## a-Ga-Zn-O (cation ratio Ga:Zn = 5:1), Ga atom (bonded to 5 O; 3.84 Å from the defect) at an O vacancy holding one H (charge +1; as H on metal; the missing O was bonded to 3 Ga; nearest metals Ga at 1.7 Å, Ga at 1.8 Å, Ga at 2.6 Å, Ga at 3.3 Å and Ga at 3.4 Å)
LAK on r2SCAN geometries results
remark: such values missed their lab check; a learned potential made the glass; includes a lasting rearrangement of the glass
C_Q(⁷¹Ga): 6.4 MHz

## amorphous Ga-Zn oxide (Ga:Zn = 2:1), Ga atom (bonded to 4 O; 3.09 Å from the defect) at an O vacancy (charge +2; the missing O was bonded to 2 Ga and 1 Zn; nearest metals Ga at 2.0 Å, Ga at 2.3 Å, Zn at 2.5 Å, Ga at 3.1 Å and Ga at 3.4 Å)
LAK on r2SCAN geometries results
remark: such values missed their lab check; a learned potential made the glass; includes a lasting rearrangement of the glass; the sign means little, as η is near 1
C_Q(⁷¹Ga): -9.0 MHz